formula	space group	functional	E(VB) − E(VB−1) [eV]
SrB2Br8	C2/c	r²SCAN+rVV10	0.00
K3Na2SnAs3	Cmce	r²SCAN+rVV10	0.00
LiAgTc2O8	P-3m1	DFT-r2SCAN	0.00
CdZnS2	Cm	DFT-r2SCAN	0.01
GeF2	P212121	r²SCAN+rVV10	0.46
Na3Y2RhO6	C2/m	DFT-r2SCAN	0.01
BaZn(BO3)F	P-6	DFT-r2SCAN	0.67
GaPO2S2	C2	DFT-r2SCAN	1.25
MgZnF4	Pnc2	DFT-r2SCAN	0.15
strontium disulfide (SrS2)	I4/mcm	DFT-r2SCAN	1.09
Ag7NbS6	P1	DFT-r2SCAN	0.09
Rb2KLaCl6	P21/c	r²SCAN+rVV10	0.00
Na4La3BiS8	R-3m	r²SCAN+rVV10	0.34
BaCaReN3	P63/mmc	DFT-r2SCAN	0.00
RbInH2	Cmcm	DFT-r2SCAN	1.61
C14H12Cl2O2	P-1	r²SCAN+rVV10	0.03